Cd2ZnS2Se (R3), I_Se (next to 4 Cd), on 1 of 4 sublattice sites by AM05 -> calculated largest gap near EF 0.723 eV, calculated highest occupied to lowest unoccupied eigenvalue gap 0.000 eV
FrLiWO4 (I-4), Va_W⁰, 28-site supercell by TASK (remark: doubtful: the cell's symmetry or starting geometry may have kept it from a lower structure) -> calculated largest gap near EF 2.655 eV, calculated highest occupied to lowest unoccupied eigenvalue gap 2.655 eV